- polar Pca2_1 Hf0.5Zr0.5O2(001) slab between the (110) faces of two tungsten electrodes shorted together, 8 cation planes thick, ordered alloy, bcc W strained to fit the film, abrupt single-domain model, polarization counted from cubic fluorite, with 1/2 O removed and 1/2 F added for each outermost cation at its top interface, polarized toward the top interface, at the interface that the polarization points toward: r2SCAN+rVV10 (remark: not checked against measurements) density of atomic contacts across the interface between film-side O and electrode-side W 3.8 per nm², length of the shortest contact between oxygen in the film and tungsten in the electrode 2.04 Å, ⟨d⟩ of O(film)–W(electrode) contacts 2.09 Å, density of atomic contacts across the interface between film-side F and electrode-side W 3.8 per nm², length of the shortest contact between fluorine in the film and tungsten in the electrode 2.20 Å, ⟨d⟩ of F(film)–W(electrode) contacts 2.42 Å
- shorted metal-ferroelectric-metal structure of Pca2_1 Hf0.5Zr0.5O2(001) with W-terminated WN(0001) as top and bottom electrodes, 8 cation planes thick, ordered alloy, NiAs-type WN strained to fit the film, abrupt single-domain model, polarization counted from cubic fluorite, at the interface that the polarization points away from: r2SCAN+rVV10 (remark: not checked against measurements; the electrode is strained by up to 7.2%) density of atomic contacts across the interface between film-side O and electrode-side W 15.1 per nm², length of the shortest contact between oxygen in the film and tungsten in the electrode 2.11 Å, ⟨d⟩ of O(film)–W(electrode) contacts 2.14 Å, density of atomic contacts across the interface between film-side Zr and electrode-side W 15.1 per nm², length of the shortest contact between zirconium in the film and tungsten in the electrode 3.16 Å, ⟨d⟩ of Zr(film)–W(electrode) contacts 3.49 Å